First-principles data

clean Ru(0001) surface, surface Ru atom (bonded to 9 Ru, and to S of the adsorbate; level with the adsorbate-free surface's top heavy atom) beside reacted thiophene (rearranged), coverage 0.99 per nm² by r2SCAN+rVV10 (remark: other products may be lower) → d<sub>min</sub>(Ru–Ru) 2.58 Å, largest bond length d(Ru–Ru) 2.75 Å, bond length between surface Ru and adsorbate S 2.32 Å